Computed values

monoclinic ordered In₀.₆Ga₀.₄Sb [C2, No. 5] by PBEsol (remark: doubtful) → Debye temperature from elastic constants 198.1 K
NaLiSc2F8 [P2/m] by SevenNet-0 (machine-learned potential) → Debye temperature from elastic constants 328.6 K
cubic ordered Si₀.₆₂₅Ge₀.₃₇₅ [P-43m, No. 215] by PBEsol → Debye temperature from elastic constants 484.1 K
orthorhombic Ti₂N₂O [Cmc2₁, No. 36] by PBEsol → Debye temperature from elastic constants 415.4 K
monoclinic ordered ZrGe₀.₅Si₁.₅N₄ [C2/m, No. 12] by MACE-MPA-0 (machine-learned potential) → Debye temperature from elastic constants 717.3 K
monoclinic Lu₃AlO₆ [Cm, No. 8] by MACE-MPA-0 (machine-learned potential) → Debye temperature from elastic constants 343.1 K
monoclinic BaSrHfSnO₆ [P2/m, No. 10] by SevenNet-0 (machine-learned potential) → Debye temperature from elastic constants 469.4 K
InAlAsSb [Pm] by PET-OMat-S+D3(BJ) (machine-learned potential) → Debye temperature from elastic constants 248.3 K